* WNbS5 [Pm, No. 6]: r2SCAN+rVV10 density 5.43 g/cm³, energy above competing phases 35 meV/atom, cohesive energy 5.28 eV/atom, states at Fermi level 0.11 per eV per atom
* Al2SrBa2N4 [P-1, No. 2]: r2SCAN meta-GGA density 5.07 g/cm³, energy above competing phases 16 meV/atom, cohesive energy 4.71 eV/atom
* Hf2Se5 [Cmcm, No. 63]: r2SCAN+rVV10 density 6.65 g/cm³, energy above competing phases 69 meV/atom, cohesive energy 5.10 eV/atom
* TiSrC [Cmme, No. 67]: r2SCAN meta-GGA density 3.12 g/cm³, energy above competing phases 153 meV/atom, cohesive energy 5.20 eV/atom, states at Fermi level 0.39 per eV per atom
* Ga5Ge2 [P21/c, No. 14]: r2SCAN meta-GGA density 5.12 g/cm³, energy above competing phases 16 meV/atom, cohesive energy 3.12 eV/atom
* Be8Fe4Sc [I4/mmm, No. 139]: r2SCAN meta-GGA density 4.38 g/cm³, energy above competing phases 60 meV/atom, cohesive energy 4.24 eV/atom, states at Fermi level 0.40 per eV per atom
* In2S3 [R3m, No. 160]: r2SCAN+rVV10 density 4.51 g/cm³, cohesive energy 3.65 eV/atom; vs measured: In2S3 (I41/amd): density = 4.63 g/cm³, cohesive energy = 3.45 eV per atom (heats of formation)
* In3AgCu2 [P6/mmm, No. 191]: r2SCAN meta-GGA density 8.03 g/cm³, energy above competing phases 48 meV/atom, cohesive energy 2.99 eV/atom, states at Fermi level 0.36 per eV per atom
* CuFeB2O6 [R-3, No. 148]: r2SCAN+U density 4.50 g/cm³, energy above competing phases 81 meV/atom
* LiCuMnGeO4 [I-4]: r2SCAN+U density 4.64 g/cm³, energy above competing phases 66 meV/atom
* wurtzite ZnTe: r2SCAN+rVV10 density 5.70 g/cm³, energy above competing phases 6 meV/atom, cohesive energy 2.62 eV/atom; vs measured: ZnTe (F-43m): cohesive energy = 2.36 eV per atom; ZnTe (cubic, F-43m): density = 5.72 g/cm³ (298 K)
* Mg3NTe2 [P21/m, No. 11]: r2SCAN+rVV10 density 4.14 g/cm³, energy above competing phases 96 meV/atom, cohesive energy 3.40 eV/atom, states at Fermi level 0.02 per eV per atom
* CuTiO5Te [P-1, No. 2]: r2SCAN+rVV10 density 5.08 g/cm³, energy above competing phases 114 meV/atom, cohesive energy 5.01 eV/atom
* Ru2P2Se [C2/m, No. 12]: r2SCAN+rVV10 density 7.35 g/cm³, energy above competing phases 310 meV/atom, cohesive energy 5.01 eV/atom, states at Fermi level 0.34 per eV per atom
* TiAl2AuS5 [Pm, No. 6]: r2SCAN+rVV10 density 4.41 g/cm³, energy above competing phases 44 meV/atom, cohesive energy 4.67 eV/atom, states at Fermi level 0.13 per eV per atom
* ZnV5P4O16 [C2/m, No. 12]: r2SCAN+U density 4.35 g/cm³, energy above competing phases 46 meV/atom